| compound | symmetry | method | extraction voltage of the most weakly bound Na atom [V] | negative of the relaxation volume of the lowest-energy Na vacancy [Å³] | sodium binding energy (weakest-bound atom) [eV] | M_tot(cell with one Na atom removed) − M_tot(pristine cell) [μ_B] | Na deintercalation onset voltage [V] |
|---|---|---|---|---|---|---|---|
| NaSiBO4 | I-4 | r2SCAN | 5.40 | -0.9 | 5.40 | 1 | 5.40 |